Calculated properties

Calculations on Pt3 Sc5 in #193 with DFT-r2SCAN yield a formation energy per atom of -1.1 eV atom⁻¹.

With DFT-r2SCAN, we obtain for Ti15RuS32 in R-3m a largest atomic magnetic moment of 0.88 Bohr magnetons, a Js of 0.02 T, an absolute spin polarisation at the Fermi level of 45 % and an energy of the lowest non-ferromagnetic order relative to the ferromagnetic state of 12 meV per magnetic atom.